First-principles data

[rev-vdW-DF2//r2SCAN+rVV10] α-PdCl2 (110) surface, reaction Pd(CH3CN)* + CH3CN(g) → Pd(CH3CN)2* at a top Pd atom (originally bonded to 4 Cl), 1.55 nm² cell (remark: not checked against measurements; a state may be metastable): reaction energy of the ligand's uptake = -0.61 eV
[HSE06] boron nitride [No. 216], Mg(B)-Mg(B) pair, charge -1, spin 1/2, about C2v symmetry, nucleus: N with 3 B at 1.51 to 1.53 Å and 1 Mg at 1.84 Å, 2.75 Å from the atom with the most spin, mean of 2 alike: net p spin on the atom (in its PAW sphere) = 0.071 electrons